| formula | symmetry | functional | result |
|---|---|---|---|
| MnFeO2(OH)2 | No. 43 | r2SCAN meta-GGA | theoretical band gap 0.62 eV |
| Ca3Br2F4 | No. 139 | HSE06 hybrid DFT | energy of formation -3.47 eV per atom |